Computed values

Within r2SCAN+U, CaMn3O6 (P21/c) is found to have a shear modulus of 72.4 GPa, a Young's modulus (Y) of 184 GPa, a ν of 0.27, a ρ of 4.58 g cm⁻³, a K of 130 GPa and a universal anisotropy index A^U of 0.46.
Within r²SCAN, 4H-ZnS (P63mc) is found to have a shear modulus of 35.6 GPa, a Young's modulus (Y) of 92.7 GPa, a ν of 0.30, a ρ of 4.13 g cm⁻³, a K of 78.4 GPa and a universal anisotropy index A^U of 0.18. Measurements on ZnS (phase not stated) find a Young's modulus of 75 GPa (single crystal), a Poisson's ratio of 0.3 and a density of 4.09 g/cm³ (298 K, CVD). Measurements on ZnS (sphalerite, F-43m) find a shear modulus of 31.5 GPa (298 K). Measurements on ZnS (zincblende, F-43m) find a bulk modulus of 77.6 GPa.